Simulation summary

With ωB97X-D3(BJ), we obtain for gaseous SiMe(NH2)2 (name: diamido(methyl)silicon) a Si partial atomic charge (Hirshfeld) of 0.29 e, a q_Hirshfeld(CH₃) of -0.10 e, a net charge of each amido ligand from Hirshfeld population analysis of -0.09 e, a Hirshfeld atomic spin population of silicon of 0.68, a Hirshfeld spin population on the methyl ligand of 0.12 and a Hirshfeld α − β electron population on each amido ligand of 0.10.
Calculations on gaseous SiF3(OCH2CF3)⁺ (doublet, cation of: trifluoro(2,2,2-trifluoroethoxy)silane) with ωB97X-D3(BJ) yield a Si partial atomic charge (Hirshfeld) of 0.75 e, a Hirshfeld atomic charge of each terminal F bound to the Si centre of -0.14 e, a Hirshfeld charge on the 2,2,2-trifluoroethoxo ligand of 0.66 e, a Hirshfeld atomic spin population of silicon of 0.01, a Hirshfeld spin population per terminal F on the central Si of 0 and a Hirshfeld spin population on the 2,2,2-trifluoroethoxo ligand of 0.98.
Calculations on gaseous SiHMe2Cl⁻ (doublet, anion of: chlorodimethylsilane) with ωB97X-D3(BJ) (remark: the ion is at best metastable) yield a Si partial atomic charge (Hirshfeld) of 0.10 e, a q_Hirshfeld(terminal H on central Si) of -0.15 e, a Hirshfeld charge q(CH3) of each methyl ligand of -0.21 e, a Cl partial atomic charge (Hirshfeld) of -0.55 e, a Hirshfeld atomic spin population of silicon of 0.64 and a Hirshfeld spin density on the terminal H of the central Si atom of 0.10.
Calculations on gaseous Si(CH2tBu)Cl3 (name: trichloro(neopentyl)silane) with ωB97X-D3(BJ) yield a Si partial atomic charge (Hirshfeld) of 0.36 e, a Hirshfeld charge on the neopentyl ligand of -0.03 e and a Hirshfeld charge per Cl atom of -0.12 e.
Calculations on gaseous Si(tBu)Cl2⁺ (singlet, cation of: (tert-butyl)dichlorosilicon) with ωB97X-D3(BJ) yield a Si partial atomic charge (Hirshfeld) of 0.60 e, a Hirshfeld charge q(tBu) of 0.26 e and a Hirshfeld charge per Cl atom of 0.07 e.
With ωB97X-D3(BJ), we obtain for gaseous SiEt2Cl⁺ (singlet, cation of: chlorodiethylsilicon) a Si partial atomic charge (Hirshfeld) of 0.66 e, a Hirshfeld charge on each ethyl group of 0.14 e and a Cl partial atomic charge (Hirshfeld) of 0.06 e.
Calculations on gaseous Si(NCO) (name: (isocyanato)silicon) with ωB97X-D3(BJ) yield a Si partial atomic charge (Hirshfeld) of 0.21 e, a Hirshfeld charge on the isocyanato ligand of -0.21 e, a Hirshfeld atomic spin population of silicon of 0.85 and a Hirshfeld spin population on the isocyanato ligand of 0.15.
Calculations on gaseous SiMeBr (name: bromo(methyl)silicon) with ωB97X-D3(BJ) yield a Si partial atomic charge (Hirshfeld) of 0.24 e, a q_Hirshfeld(CH₃) of -0.10 e and a Br partial atomic charge (Hirshfeld) of -0.14 e.
With ωB97X-D3(BJ), we obtain for gaseous SiF3(NHtBu) (name: (tert-butylamino)trifluorosilane) a Si partial atomic charge (Hirshfeld) of 0.58 e, a Hirshfeld charge per F atom of -0.19 e and a Hirshfeld charge on the tert-butylamido ligand of 0.00 e.
Calculations on gaseous SiH2(nPr) (name: dihydrido(propyl)silicon) with ωB97X-D3(BJ) yield a Si partial atomic charge (Hirshfeld) of 0.21 e, a Hirshfeld atomic charge of each terminal H bound to the Si centre of -0.08 e, a Hirshfeld charge on the propyl ligand of -0.05 e, a Hirshfeld atomic spin population of silicon of 0.82, a Hirshfeld spin population per terminal H on the central Si of 0.05 and a Hirshfeld spin population on the propyl ligand of 0.09.
Calculations on gaseous Si(nBu)Cl3⁺ (doublet, cation of: butyltrichlorosilane) with ωB97X-D3(BJ) yield a Si partial atomic charge (Hirshfeld) of 0.42 e, a Hirshfeld charge on the butyl ligand of 0.51 e, an algebraically smallest Hirshfeld charge of an individual chlorine atom of 0.02 e, a most positive Cl net atomic charge by Hirshfeld partitioning of 0.03 e, a Hirshfeld atomic spin population of silicon of 0.14 and a Hirshfeld spin population on the butyl ligand of 0.69.
Calculations on gaseous Si(OH)4⁺ (doublet, cation of: tetrahydroxysilane) with ωB97X-D3(BJ) yield a Si partial atomic charge (Hirshfeld) of 0.71 e, a least positive Hirshfeld partial charge on a hydroxide ligand of -0.03 e, a maximum Hirshfeld charge among the hydroxo ligands of 0.17 e, a Hirshfeld atomic spin population of silicon of 0.01, a minimum Hirshfeld Nα − Nβ for one hydroxo ligand of 0.00 and a max Hirshfeld ρ_spin (one OH ligand) of 0.49.
Calculations on gaseous SiF(OH)3⁺ (doublet, cation of: fluorotrihydroxysilane) with ωB97X-D3(BJ) yield a Si partial atomic charge (Hirshfeld) of 0.75 e, a F partial atomic charge (Hirshfeld) of -0.13 e, a least positive Hirshfeld partial charge on a hydroxide ligand of 0.00 e, a maximum Hirshfeld charge among the hydroxo ligands of 0.19 e, a Hirshfeld atomic spin population of silicon of 0.01 and a Hirshfeld atomic spin population of fluorine of 0.00.
Calculations on gaseous SiBr(OMe)2⁻ (singlet, anion of: bromodimethoxosilicon) with ωB97X-D3(BJ) yield a Si partial atomic charge (Hirshfeld) of 0.05 e, a Br partial atomic charge (Hirshfeld) of -0.43 e and a Hirshfeld charge on each methoxy ligand of -0.31 e.
With ωB97X-D3(BJ), we obtain for gaseous SiBr(OMe)2⁺ (singlet, cation of: bromodimethoxosilicon) a Si partial atomic charge (Hirshfeld) of 0.73 e, a Br partial atomic charge (Hirshfeld) of 0.15 e and a Hirshfeld charge on each methoxy ligand of 0.05 e.
With ωB97X-D3(BJ), we obtain for gaseous Si(vinyl)Cl2 (name: dichloro(vinyl)silicon) a Si partial atomic charge (Hirshfeld) of 0.29 e, a vinyl group Hirshfeld charge of -0.07 e, a Hirshfeld charge per Cl atom of -0.12 e, a Hirshfeld atomic spin population of silicon of 0.67, a Hirshfeld-integrated spin density ρs on the ethenyl group of 0.13 and a Hirshfeld spin on each Cl of 0.10.
Calculations on gaseous SiMeEt (name: ethyl(methyl)silicon) with ωB97X-D3(BJ) yield a Si partial atomic charge (Hirshfeld) of 0.22 e, a q_Hirshfeld(CH₃) of -0.11 e and a Hirshfeld partial charge on the ethyl (Et) ligand of -0.11 e.
With ωB97X-D3(BJ), we obtain for gaseous SiMe3(OCH2CF3) (name: trimethyl(2,2,2-trifluoroethoxy)silane) a Si partial atomic charge (Hirshfeld) of 0.43 e, a Hirshfeld charge q(CH3) of each methyl ligand of -0.09 e and a Hirshfeld charge on the 2,2,2-trifluoroethoxo ligand of -0.18 e.
With ωB97X-D3(BJ), we obtain for gaseous SiCpCl2 (name: dichloro(cyclopentadienyl)silicon) a Si partial atomic charge (Hirshfeld) of 0.29 e, a cyclopentadienyl Hirshfeld charge q(Cp) of -0.04 e, a Hirshfeld charge per Cl atom of -0.13 e, a Hirshfeld atomic spin population of silicon of 0.69, a total Hirshfeld spin population of the C5H5 fragment of 0.11 and a Hirshfeld spin on each Cl of 0.10.
With ωB97X-D3(BJ), we obtain for gaseous Si(OMe)⁺ (singlet, cation of: methoxosilicon) a Si partial atomic charge (Hirshfeld) of 0.85 e and a Hirshfeld partial charge on the methoxido ligand of 0.14 e.
Calculations on gaseous SiCl3(NEtMe)⁻ (doublet, anion of: trichloro(ethylmethylamino)silane) with ωB97X-D3(BJ) yield a Si partial atomic charge (Hirshfeld) of 0.21 e, an algebraically smallest Hirshfeld charge of an individual chlorine atom of -0.35 e, a most positive Cl net atomic charge by Hirshfeld partitioning of -0.23 e, a Hirshfeld fragment charge q(NEtMe) of -0.29 e, a Hirshfeld atomic spin population of silicon of 0.53 and a min. Hirshfeld spin on one Cl atom of 0.05.
With ωB97X-D3(BJ), we obtain for gaseous SiHBr2 (name: dibromosilyl radical) a Si partial atomic charge (Hirshfeld) of 0.23 e, a H partial atomic charge (Hirshfeld) of -0.05 e, a Hirshfeld charge per Br atom of -0.09 e, a Hirshfeld atomic spin population of silicon of 0.69, a Hirshfeld atomic spin population of hydrogen of 0.07 and a Hirshfeld spin on each Br of 0.12.
With ωB97X-D3(BJ), we obtain for gaseous SiH2(OMe) (name: dihydrido(methoxo)silicon) a Si partial atomic charge (Hirshfeld) of 0.28 e, a lowest partial atomic charge (Hirshfeld) on a lone hydrogen attached to the central silicon of -0.08 e, a highest net Hirshfeld charge among H atoms bonded only to the central Si of -0.07 e, a Hirshfeld partial charge on the methoxido ligand of -0.14 e, a Hirshfeld atomic spin population of silicon of 0.76 and a min. Hirshfeld spin pop. per terminal H on central Si of 0.06.